First-principles data

According to LDA on r2SCAN+rVV10 geometries, a substrate-free Hf<sub>0.5</sub>Zr<sub>0.5</sub>O<sub>2</sub> film 6 cation layers thick, cut parallel to the (101) plane of the tetragonal P42/nmc crystal (indexed on a 3.6 × 3.6 × 5.2 Å cell, Hf and Zr in alternate planes, with 2 H2O taken up on each face, doped with 2 Gd for Hf and 1 O vacancy per 45 Å² cell, dopants in the second cation layer at the face with the higher vacuum level before doping) (remark: not checked against measurements; includes a lasting rearrangement of the host; includes a move of the O vacancy to the surface; sensitive to the arrangement of H) has a change on doping in the vacuum-level step (face with the higher vacuum level before doping minus face with the lower vacuum level before doping) of -1.54 eV.